With PW6B95-D3(BJ)//ωB97X-D3(BJ), we obtain for the gas-phase reaction Al(CH3CH(CH3)O)(CH3)2 + Si(NH2)(OSiH3)3 → Al(CH3)2(NH2) + Si(OSiH3)3(OCH(CH3)2) (second reactant: a molecular model of an amino group on oxide; surface modeled: silicon oxynitride) (remark: not checked against measurements) a H(TS) − ΣH(isolated starting reactants) at 298 K for step 1 of 2 on the singlet path of -100.9 kJ mol⁻¹.
With ωB97M-V//ωB97X-D3(BJ), we obtain for the gas-phase oxidative addition Ru(CH2CHCH2)2 + H2 → RuH2(CH2CHCH2)2 (remark: this method missed its lab check on activation energies) a H(TS) − ΣH(isolated starting reactants) at 298 K for step 2 of 2 on the singlet path of -64.9 kJ mol⁻¹.
With ωB97M-V//ωB97X-D3(BJ), we obtain for the gas-phase formation of ScHCl$_2$ and SiHCl$_3$ from ScCl$_3$ and SiH$_2$Cl$_2$ via ligand exchange (remark: not checked against measurements) a H(TS) − ΣH(isolated starting reactants) at 298 K for step 1 of 2 on the singlet path of 45.8 kJ mol⁻¹.
Calculations on the gas-phase ligand exchange MoF6 + BCl3 → MoClF5 + BCl2F with r2SCAN-D4//ωB97X-D3(BJ) (remark: not checked against measurements) yield a H(TS) − ΣH(isolated starting reactants) at 298 K for step 2 of 2 on the singlet path of 35.1 kJ mol⁻¹.
With ωB97M-V//ωB97X-D3(BJ), we obtain for the reaction of RhCl(CO)$_2$ with SiH$_2$Cl$_2$ to form Rh(SiHCl$_2$)(CO)$_2$ and HCl in the gas phase (remark: not checked against measurements; a lower saddle may exist) a H(TS) − ΣH(isolated starting reactants) at 298 K for step 1 of 2 on the singlet path of -42.5 kJ mol⁻¹.
With PW6B95-D3(BJ)//ωB97X-D3(BJ), we obtain for the gas-phase ligand exchange Pt(MeCp)(CH3)3 + AlH3 → PtH(MeCp)(CH3)2 + AlH2(CH3) (remark: not checked against measurements; a run didn't converge) a H(TS) − ΣH(isolated starting reactants) at 298 K for step 2 of 2 on the singlet path of -29.4 kJ mol⁻¹.
With r2SCAN-D4//ωB97X-D3(BJ), we obtain for the gas-phase formation of CrH(O)$_2$Cl and BH$_2$Cl from CrO$_2$Cl$_2$ and BH$_3$ via ligand exchange (remark: not checked against measurements) a H(TS) − ΣH(isolated starting reactants) at 298 K for step 1 of 2 on the singlet path of -20.0 kJ mol⁻¹.
With r2SCAN-D4//ωB97X-D3(BJ), we obtain for the gas-phase ligand exchange MoO2Cl2 + Al(C2H5)3 → MoO2(C2H5)Cl + Al(C2H5)2Cl (remark: not checked against measurements; DFT didn't confirm the whole path; part of the path wasn't followed, so the barrier may be higher) an enthalpy of activation at 298 K measured from the separated reactants along the singlet path of -52.0 kJ mol⁻¹.
With r2SCAN-D4//ωB97X-D3(BJ), we obtain for the gas-phase ligand exchange Rh(acac)(cod) + Al(CH3)3 → Rh(CH3)(cod) + Al(acac)(CH3)2 (acac: acetylacetonate, cod: 1,5-cyclooctadiene) (remark: not checked against measurements; one step's saddle wasn't found in DFT) a H(TS) − ΣH(isolated starting reactants) at 298 K for step 2 of 2 on the singlet path of -81.1 kJ mol⁻¹.
Calculations on the gas-phase formation of TiHBr$_3$ and SiHBrCl$_2$ from TiBr$_4$ and SiH$_2$Cl$_2$ via ligand exchange with PBE0-D3(BJ)//ωB97X-D3(BJ) (remark: not checked against measurements; part of the path wasn't followed, so the barrier may be higher) yield an enthalpy of activation at 298 K measured from the separated reactants along the singlet path of 94.0 kJ mol⁻¹.
With CCSD(T)//ωB97X-D3(BJ), we obtain for the gas-phase silylation IrCl3 + SiH4 → Ir(SiH3)Cl2 + HCl (remark: not checked against measurements; a large T1 diagnostic; strong spin-orbit coupling is left out; its basis overbinds saddles with such heavy atoms, so the barrier is probably too low) a H(TS) − H(separated reactants) at 298 K for triplet step 1 of 2 of -86.8 kJ mol⁻¹.
Calculations on the gas-phase oxidative addition Ir(MeCp) + CH4 → IrH(MeCp)(CH3) with PBE0-D3(BJ)//ωB97X-D3(BJ) (remark: the same calculation in ωB97M-V missed its lab check on activation energies; a lower saddle may exist; one step's saddle wasn't found in DFT; strong spin-orbit coupling is left out) yield a H(TS) − ΣH(isolated starting reactants) at 298 K for step 2 of 2 on the singlet path of -45.7 kJ mol⁻¹.
With PBE0-D3(BJ)//ωB97X-D3(BJ), we obtain for the gas-phase reaction Hf(MeCp)2(CH3)2 + HOSiH2OSiH2OH → Hf(OSiH2OSiH2OH)(MeCp)(CH3)2 + MeCpH (path: direct proton transfer from the second OH; second reactant: a molecular model of a pair of neighbouring silanols; surface modeled: silica; MeCpH: 1-methylcyclopentadiene) (remark: not checked against measurements; part of the path wasn't followed, so the barrier may be higher) a H(TS) − ΣH(isolated starting reactants) at 298 K for step 1 of 2 on the singlet path of 69.5 kJ mol⁻¹.
Calculations on gas-phase ligand exchange between Rh(CH$_2$CHCH$_2$)$_3$ and SiH$_3$N(CH$_3$)$_2$ to give Rh(CH$_2$CHCH$_2$)$_2$(N(CH$_3$)$_2$) and SiH$_3$CH$_2$CHCH$_2$ with PW6B95-D3(BJ)//ωB97X-D3(BJ) (remark: not checked against measurements) yield a H(TS) − ΣH(isolated starting reactants) at 298 K for step 2 of 2 on the singlet path of 119.9 kJ mol⁻¹.
Calculations on the gas-phase formation of TaClF$_4$ and BCl$_2$F from TaF$_5$ and BCl$_3$ via ligand exchange with PW6B95-D3(BJ)//ωB97X-D3(BJ) (remark: not checked against measurements) yield a H(TS) − ΣH(isolated starting reactants) at 298 K for step 2 of 2 on the singlet path of -27.9 kJ mol⁻¹.
Calculations on the gas-phase oxidative addition MoI4 + SiH4 → MoH(SiH3)I4 with PW6B95-D3(BJ)//ωB97X-D3(BJ) (remark: the same calculation in ωB97M-V missed its lab check on activation energies; part of the path wasn't followed, so the barrier may be higher) yield an enthalpy of activation at 298 K measured from the separated reactants along the singlet path of 143.1 kJ mol⁻¹.
Calculations on the gas-phase ligand exchange WH2Cp2 + AlH3 → WH3Cp + AlH2Cp with PBE0-D3(BJ)//ωB97X-D3(BJ) (remark: not checked against measurements; one step's saddle wasn't found in DFT; strong spin-orbit coupling is left out) yield a H(TS) − ΣH(isolated starting reactants) at 298 K for step 1 of 2 on the singlet path of 51.7 kJ mol⁻¹.
Calculations on the vapor-phase conversion of Ru(CO)$_3$ into RuH$_2$(CO)$_3$ via H$_2$ oxidative addition with PBE0-D3(BJ)//ωB97X-D3(BJ) (remark: the same calculation in ωB97M-V missed its lab check on activation energies) yield a H(TS) − ΣH(isolated starting reactants) at 298 K for step 2 of 2 on the singlet path of -74.3 kJ mol⁻¹.
With r2SCAN-D4//ωB97X-D3(BJ), we obtain for the gas-phase ligand exchange Mo(CH2CHCH2)Cp(CO)2 + AlCl3 → Mo(CH2CHCH2)Cl(CO)2 + AlCpCl2 (remark: not checked against measurements) a H(TS) − ΣH(isolated starting reactants) at 298 K for step 1 of 2 on the singlet path of 24.5 kJ mol⁻¹.
Calculations on the gas-phase oxidative addition MoCp(CO)(NO) + H2 → MoH2Cp(CO)(NO) with PBE0-D3(BJ)//ωB97X-D3(BJ) (ωB97X-V for some structures) (remark: the same calculation in ωB97M-V missed its lab check on activation energies) yield a transition-state enthalpy at 298 K (relative to the separated reactants, quintet path, step 1 of 2) of 171.7 kJ/mol.
Calculations on the metathesis reaction TiI₄ + TiCl₄ → TiClI₃ + TiCl₃I in the gas phase with r2SCAN-D4//ωB97X-D3(BJ) (remark: not checked against measurements) yield a H(TS) − ΣH(isolated starting reactants) at 298 K for step 2 of 2 on the singlet path of 22.9 kJ mol⁻¹.
Calculations on the gas-phase oxidative addition Ru(C2H5)Cp(CO) + H2 → RuH2(C2H5)Cp(CO) with r2SCAN-D4//ωB97X-D3(BJ) (remark: the same calculation in ωB97M-V missed its lab check on activation energies; part of the path wasn't followed, so the barrier may be higher; a lower saddle may exist; one step's saddle wasn't found in DFT) yield a H(TS) − ΣH(isolated starting reactants) at 298 K for step 1 of 2 on the singlet path of 54.9 kJ mol⁻¹.
With PW6B95-D3(BJ)//ωB97X-D3(BJ), we obtain for the gas-phase ligand exchange SiF4 + Al(CH3)2Cl → SiClF3 + Al(CH3)2F (remark: not checked against measurements) a H(TS) − ΣH(isolated starting reactants) at 298 K for step 1 of 2 on the singlet path of 13.4 kJ mol⁻¹.
With r2SCAN-D4//ωB97X-D3(BJ), we obtain for the gas-phase ligand exchange WF6 + TiCl4 → WClF5 + TiCl3F (remark: not checked against measurements) a H(TS) − ΣH(isolated starting reactants) at 298 K for step 1 of 2 on the singlet path of 50.5 kJ mol⁻¹.
With r2SCAN-D4//ωB97X-D3(BJ), we obtain for the metathesis reaction WF₆ + AlCl₃ → WClF₅ + AlCl₂F in the gas phase (remark: not checked against measurements; a lower saddle may exist) a H(TS) − ΣH(isolated starting reactants) at 298 K for step 1 of 2 on the singlet path of 3.8 kJ mol⁻¹.
Calculations on the gas-phase formation of BCl$_2$I and AlClI$_2$ from BCl$_3$ and AlI$_3$ via ligand exchange with CCSD(T)//ωB97X-D3(BJ) (remark: not checked against measurements; its basis overbinds saddles with such heavy atoms, so the barrier is probably too low) yield a H(TS) − ΣH(isolated starting reactants) at 298 K for step 1 of 2 on the singlet path of -10.2 kJ mol⁻¹.
With PBE0-D3(BJ)//ωB97X-D3(BJ), we obtain for the gas-phase formation of HfHCl$_3$ and SiHCl$_3$ from HfCl$_4$ and SiH$_2$Cl$_2$ via ligand exchange (remark: not checked against measurements; a lower saddle may exist) a H(TS) − ΣH(isolated starting reactants) at 298 K for step 2 of 2 on the singlet path of 110.0 kJ mol⁻¹.
Calculations on the gas-phase protolysis Mo(CH2CHCH2)Cp(CO)2 + HI → Mo(CH2CHCH2)I(CO)2 + CpH with ωB97M-V//ωB97X-D3(BJ) (remark: this method missed its lab check on activation energies; DFT didn't confirm the whole path; the saddle lies below the separated products; part of the path wasn't followed, so the barrier may be higher) yield an enthalpy of activation at 298 K measured from the separated reactants along the singlet path of 94.6 kJ mol⁻¹.
With ωB97M-V//ωB97X-D3(BJ), we obtain for the gas-phase oxidative addition IrCp(CO) + SiH4 → IrH(SiH3)Cp(CO) (remark: this method missed its lab check on activation energies; part of the path wasn't followed, so the barrier may be higher; strong spin-orbit coupling is left out) a transition-state enthalpy at 298 K (relative to the separated reactants, triplet path) of 4.9 kJ/mol.
Calculations on the gas-phase ligand exchange Ni(CH2CHCH2)Cp + SiH3N(CH3)2 → Ni(N(CH3)2)Cp + SiH3CH2CHCH2 with PBE0-D3(BJ)//ωB97X-D3(BJ) (remark: not checked against measurements; spin-contaminated; part of the path wasn't followed, so the barrier may be higher) yield an enthalpy of activation at 298 K measured from the separated reactants along the singlet path of 119.6 kJ mol⁻¹.
With PBE0-D3(BJ)//ωB97X-D3(BJ), we obtain for the gas-phase addition reaction of MoO$_2$F$_2$ with HCHO giving Mo(HCOO)(OH)F$_2$ (remark: not checked against measurements) a H(TS) − ΣH(isolated starting reactants) at 298 K for step 1 of 2 on the singlet path of 34.9 kJ mol⁻¹.
Calculations on the gas-phase reaction RuCp2 + Si(OH)3(Si(OH)3) → Ru(Si(OH)3)Cp + Si(OH)3(cyclo[CHCHCHCHCH]) (second reactant: a molecular model of an oxygen vacancy, which is an Si-Si bond; surface modeled: silica) with PW6B95-D3(BJ)//ωB97X-D3(BJ) (remark: not checked against measurements) yield a H(TS) − ΣH(isolated starting reactants) at 298 K for step 2 of 2 on the singlet path of 137.4 kJ mol⁻¹.